Calculated properties

Q: What does DFT (PBEsol) give for ScZr2CN2 (space group P3m1)?
A: The a-axis lattice constant is 3.240 Å and the length of lattice vector c is 7.906 Å.

Q: What does DFT (PBE) give for a (010)-oriented orthorhombic platinum silicide surface (3.6 Å thick film)?
A: The mean NN distance is 2.452 Å, the film thickness (nucleus to nucleus) is 2.667 Å and the closest atom–atom distance is 2.452 Å.